DFT results

Task: estimate the mTASK result for C6H12N2S4 [No. 2] (remark: doubtful).
Answer: electron effective mass m* 0.76 m_e

Q: What does rVV10 give for C2N2Te3 [No. 62]?
A: The electron effective mass m* is 0.64 m_e.

Q: What does HISS give for AgGaS2 [R-3m]?
A: The electron effective mass m* is 0.33 m_e.

Q: What does HLE17 give for wolframite-type VInO4 [No. 13] (biaxially strained by +2.4% in the (001) plane)?
A: The electron effective mass m* is 2.23 m_e.

Q: What does rVV10 give for C6H17AsN2O5 [P-1] (remark: doubtful: the cell isn't fully relaxed)?
A: The electron effective mass m* is 0.96 m_e.

Q: What does rVV10 give for CSe2 [No. 205] (pressure: 0.5 GPa)?
A: The electron effective mass m* is 1.57 m_e.

Task: estimate the mTASK result for Rb3NbCO8 [Cm] (remark: doubtful).
Answer: electron effective mass m* 7.57 m_e

Q: What does DFT (PBEsol) give for ordered Mg0.5Cd0.5S [No. 156] (fixed MgZnS2 cell)?
A: The electron effective mass m* is 0.21 m_e.

As measured, unstrained CdSe (P63mc) has an electron mass of 0.13 m_e (mean value).
Q: What does HSE06 hybrid DFT give for wurtzite CdSe [No. 186] (under uniaxial strain of +2.4% in the [1-100] direction)?
A: The electron effective mass m* is 0.11 m_e.

Q: What does WC give for Zn2PbCs2S4 [No. 12]?
A: The electron effective mass m* is 0.50 m_e.

Q: What does DFT (PBEsol) give for ordered LiBa0.5Sr0.25Ca0.25P [No. 12] (uniaxially strained by +1.5% along [100], zero transverse strain) (remark: doubtful)?
A: The electron effective mass m* is 0.45 m_e.

Task: estimate the HSE06+D3 result for CSe [Pnma] (at 1 GPa).
Answer: electron effective mass m* 0.98 m_e